Calculated properties

[CCSD(T)//ωB97X-D3(BJ)] the gas-phase dissociative electron attachment e⁻ + MoCl2(CO) → MoCl(CO) + Cl⁻ (remark: not checked against measurements; a ground state's spin is unsure): Eth (thermochemical, 0 K) = -0.04 eV
[r2SCAN+rVV10] short-circuited TiN(111)/Pca2_1-Hf₀.₅Zr₀.₅O₂(001)/TiN(111) heterostructure with each electrode terminated by its Ti plane, 8 cation planes thick, ordered alloy, at +2% biaxial strain, rock-salt TiN strained to fit the film, abrupt single-domain model, polarization counted from cubic fluorite, at the interface that the polarization points toward (remark: not checked against measurements; the film reconstructed here): number of contacts from film Hf to electrode Ti, normalized by interface area = 13.3 per nm², shortest distance from a film hafnium atom to an electrode titanium atom = 2.91 Å, average Hf–Ti contact length (Hf in the film, Ti in the electrode) = 3.42 Å
[HSE06 on r2SCAN geometries] non-crystalline In-Zn oxide of metal composition In:Zn = 1:1, Zn atom (bonded to 4 O at 1.92 to 2.05 Å) (the higher in coupling of 2 such), defect-free quenched configuration #2 (remark: such values missed their lab check; a learned potential made the glass): C_Q (e²qQ/h) of ⁶⁷Zn = 24.4 MHz
[RPBE//rev-vdW-DF2] surface reaction MoHOCl₂* + H* ⟶ MoOCl₂* + H₂* on the Mo(110) slab (remark: this method puts whole depositions too far uphill; a pose with a barely broken bond is lower): energy of reaction with all species adsorbed separately = 0.64 eV
[hybrid DFT (HSE06)] SiO₂ on Si₀.₇₅Ge₀.₂₅(110) with the in-plane lattice parameter of the Si₀.₇₅Ge₀.₂₅ fixed to that of Si, Si dangling bond (backed by three Si, a centre of the Pb family) near the interface, 0.9 Å into the Si0.75Ge0.25 from interface 1, total charge +1, reaction: Si-H + H on an anion → bare Si + H2 (remark: one path at one site in one model; this method missed its lab check): forward reaction barrier = 0.79 eV, activation energy of the reverse reaction = 0.38 eV, energy of reaction (final minus initial state) = 0.41 eV
[transition-state theory on rev-vdW-DF2//r2SCAN+rVV10] amorphous InGaZnO₄ with 6.9 OH/nm², reaction O-H* + WF6 → O-WF5* + HF (first ligand exchange), 1.16 nm² surface cell (remark: r2SCAN+rVV10 missed its lab check on barriers; a lower path may exist; one patch of a glass that a learned potential made; other bonds change too; the products lie above the transition state): log10 of the surface reaction rate constant in s⁻¹, starting from the adsorbed state, at 100 °C = 9.2, log10 of the surface reaction rate constant in s⁻¹, starting from the adsorbed state, at 200 °C = 10.0, log10 of the surface reaction rate constant in s⁻¹, starting from the adsorbed state, at 300 °C = 10.5, log10 of the surface reaction rate constant in s⁻¹, starting from the adsorbed state, at 400 °C = 10.9
[HSE06 on r2SCAN+rVV10 geometries] Al in place of Hf at the 180° domain wall on (010) in polar orthorhombic (Pca21) Hf0.5Zr0.5O2, with the tetragonal pattern kept and the polar layers in register, cations ordered in planes that alternate along c, charge -1, defect at (0, 0, 0) of the non-polar parent's cell, one defect per 53 Å² of wall (remark: not checked against measurements; uncorrected for its images' field, which can attract the wall): unsigned energy difference of the defect between the two domains = 0.000 eV
[transition-state theory with Eckart tunneling on ωB97M-V//ωB97X-D3(BJ)] gas-phase reaction CH3CH2SH + cyclo[OSiH2OSiH2OSiH2OSiH2] → CH3CH2SSiH2OSiH2OSiH2OSiH2OH, second reactant: a molecular model of a siloxane ring of four Si; surface modeled: silica (remark: not checked against measurements): log10 k_HPL at 100 °C (k in cm³/molecule/s) = -34.3, log10 k_HPL at 200 °C (k in cm³/molecule/s) = -30.4, log10 k_HPL at 300 °C (k in cm³/molecule/s) = -27.8, log10 k_HPL at 400 °C (k in cm³/molecule/s) = -26.0